First-principles data

r²SCAN predicts that Ti6CoCuRh4 in I4/mmm (remark: doubtful) has a magnetic moment per atom of 0.13 μ_B/atom.

MS-B86bl gives HfZrMoCo in P4mm a magnetic moment per atom of 0.11 μ_B/atom.

v2-sregTM gives NiMoO3 in R-3 (biaxial ε_∥ = +2%, (0001) plane) a magnetic moment per atom of 0.20 μ_B/atom.

LDA predicts that HfMnAu4 in C2/m has a magnetic moment per atom of 0.70 μ_B/atom.

r2SCAN+SOC predicts that FePt2Ni in P4/mmm has a magnetic moment per atom of 1.27 μ_B/atom.

HSE12s gives CoRu3Pd4Si4 in I-42m a magnetic moment per atom of 0.41 μ_B/atom.

PBEsol+SOC predicts that Y3MoO6 in R-3 (remark: doubtful) has a magnetic moment per atom of 0.00 μ_B/atom.

AM05 predicts that Fe2SnPb in Imm2 has a magnetic moment per atom of 1.09 μ_B/atom.

LDA (VWN) predicts that Mn3ZnC in Pm-3m has a magnetic moment per atom of 1.41 μ_B/atom. Measurements on Mn3ZnC (Pm-3m) find a saturation moment per atom of 0.948 μB (perovskite, ferromagnetic, per Mn atom).

r²SCAN predicts that V4FeNi in P4/mmm (remark: doubtful) has a magnetic moment per atom of 0.29 μ_B/atom.

r2SCAN+SOC gives L12 Pt3Ni (strained +4.5% in shear between [110] and [001]) (remark: doubtful) a magnetic moment per atom of 0.40 μ_B/atom.

r²SCAN predicts that CoPt3O6 in Cmmm (remark: not the ground state) has a magnetic moment per atom of 0.30 μ_B/atom.